La<sub>5</sub>C (lanthanum carbide) [R-3m] by PET-OMAD-S (machine-learned potential) -> formation energy -0.04 eV per atom
Au<sub>2</sub>InSn intermetallic [I-4m2] by TM -> formation energy -0.06 eV per atom
Cs<sub>4</sub>KCuO<sub>2</sub>Te [P4/mmm] by MS0 (remark: doubtful: it includes the strain energy of another functional's geometry) -> formation energy -1.12 eV per atom
Ir<sub>3</sub>Ga<sub>2</sub>Al intermetallic [P4/mmm] by HSE06 hybrid DFT -> formation energy -0.77 eV per atom
NiAlH<sub>6</sub> (nickel aluminum hydride) [R-3] by RPA@PBEsol (remark: doubtful: it includes the strain energy of another functional's geometry) -> formation energy 0.23 eV per atom
In<sub>3</sub>AuSb<sub>4</sub> (indium gold antimonide) [I-42m] by HSE06 hybrid DFT -> formation energy -0.05 eV per atom
Hf<sub>2</sub>Mo<sub>3</sub>Pt intermetallic [R-3m] by DFT (PBEsol) -> formation energy -0.35 eV per atom
Li<sub>2</sub>PtS<sub>2</sub> (lithium platinum sulfide) [Cmc2<sub>1</sub>] by r²SCAN+SOC -> formation energy -1.04 eV per atom
TiTa2W3 [P-3m1] by rev-vdW-DF2 (remark: doubtful: it includes the strain energy of another functional's geometry) -> formation energy -0.04 eV per atom
GeBi<sub>2</sub>Se<sub>4</sub> [R-3m] by r2SCAN meta-GGA (remark: doubtful: it includes the strain energy of another functional's geometry) -> formation energy -0.34 eV per atom
SbSeBr [P6<sub>3</sub>mc] by SCAN+rVV10 -> formation energy -0.52 eV per atom
LiHg<sub>2</sub>TlTe<sub>2</sub>Se<sub>2</sub> [C2] by DFT-LDA (remark: doubtful: it includes the strain energy of another functional's geometry) -> formation energy -0.32 eV per atom